First-principles data

Within r²SCAN, the neutral V_Mg defect (site 3 of 3) in tetragonal Y4Mg5Sr in P4/mmm, #123 (supercell size: 40 atoms, reference: pure elements) is found to have an energy of formation of 1.79 eV.
Within r²SCAN, a neutral Mo vacancy (next to 8 Nb) in Nb4Mo5 in P-3m1 (36-atom cell, Nb-rich) is found to have an energy of formation of 2.86 eV.
The neutral O_i defect in tetragonal GaCaBa in P4/nmm, #129 (supercell size: 24 atoms, reference: pure elements) was studied in r²SCAN, where its energy of formation equals -5.22 eV.
Within r2SCAN+D3(BJ), the neutral Sn_Ge defect (next to 6 Se) in trigonal ordered Sn0.5Ge0.5S0.75Se1.25 in P3m1, #156 (supercell size: 36 atoms, reference: pure elements) is found to have an energy of formation of -0.75 eV.
The neutral Ca_i defect in orthorhombic PtRhCa6 in Amm2, #38 (supercell size: 24 atoms, reference: pure elements) was studied in r²SCAN, where its energy of formation equals 2.28 eV.
Within SevenNet-0 (machine-learned potential), the neutral Y_Ca defect in tetragonal SnY2CaN in P4/mmm, #123 (supercell size: 30 atoms, reference: pure elements) is found to have an energy of formation of -0.45 eV.
Within vdW-DF-cx, the neutral Cr_Rh defect (next to 2 Cr and 10 Rh) in tetragonal Rh8Cr in I4/mmm, #139 (supercell of 27 atoms, under rhodium-rich conditions) (remark: doubtful: it includes the strain energy of another functional's geometry) is found to have an energy of formation of 0.61 eV.
A neutral Ga interstitial in In4Ga3Sb7 in I-4m2 (28-atom cell, from the pure elements) was studied in LDA (remark: doubtful: it includes the strain energy of another functional's geometry), where its energy of formation equals 1.32 eV.
The neutral Ag_i defect in cubic barium silicide (BaSi2) in P4_332, #212 (supercell of 48 atoms, under barium-rich conditions) was studied in r²SCAN, where its energy of formation equals 2.49 eV.
Within HSE06+D3(BJ), the neutral V_I defect (site 3 of 4) in monoclinic zirconium(IV) iodide (ZrI4) in C2/c, #15 (supercell of 40 atoms, under zirconium-rich conditions) (remark: doubtful: it includes the strain energy of another functional's geometry) is found to have an energy of formation of 1.48 eV.
Within r²SCAN, a neutral C vacancy in Ge5Si2C in Pm (32-atom cell, from the pure elements) is found to have an energy of formation of -0.38 eV.
The neutral F_i defect in triclinic Nb4VO12 in P1, #1 (supercell size: 34 atoms, reference: pure elements) was studied in r²SCAN, where its energy of formation equals -1.46 eV.